DFT results

RPBE//rev-vdW-DF2 predicts that an adlayer of atomic F on Al-terminated NiAl(100) (1.0 nm² cell) (remark: not checked against measurements) has an average formation energy per adsorbate with respect to F2 gas, 1.0 adsorbates/nm² of -4.62 eV, an average formation energy per adsorbate with respect to F2 gas, 4.0 adsorbates/nm² of -4.50 eV, an average formation energy per adsorbate with respect to F2 gas, 6.0 adsorbates/nm² of -4.43 eV, an average formation energy per adsorbate with respect to F2 gas, 8.0 adsorbates/nm² of -4.43 eV, an average formation energy per adsorbate with respect to F2 gas, 10.0 adsorbates/nm² of -4.39 eV and an average formation energy per adsorbate with respect to F2 gas, 12.1 adsorbates/nm² of -4.35 eV.
DD-r2SCAN gives V_Si in zircon-type ZrSiO4 (spin magnetic moments of 1 and 0 μB in charge states -3 and -4, respectively) (remark: one charge is never the lowest (negative U); such values missed their lab check) a Franck–Condon energy E_FC in final charge state -3, from the ground-state geometry of initial charge state -4 of 1.71 eV, a Huang–Rhys factor on the q = -3 potential energy surface, starting from the q = -4 structure of 44, an effective phonon frequency ħΩ for charge state -3 in the -3/-4 configuration coordinate diagram of 34 meV, a Franck–Condon energy E_FC in final charge state -4, from the ground-state geometry of initial charge state -3 of 1.78 eV, a Huang–Rhys factor on the q = -4 potential energy surface, starting from the q = -3 structure of 44 and an effective phonon frequency ħΩ for charge state -4 in the -3/-4 configuration coordinate diagram of 36 meV.
PBEsol on rescaled r2SCAN geometries gives O interstitial migration in niobium diboride (space group P6/mmm) (remark: not checked against measurements; the real crystal is probably full of vacancies, unlike this ideal one) an energy barrier to diffusion parallel to the (001) plane uncorrected for zero-point vibrations of 0.87 eV and a diffusion barrier in the (001) plane with r2SCAN zero-point correction of 0.83 eV.
r²SCAN predicts that N_i in niobium trialuminide (space group I4/mmm) (most stable position, N coordination: 5 Al + 1 Nb) (remark: rough, from a coarse k-mesh) has an Ω_rel of 6.0 Å3.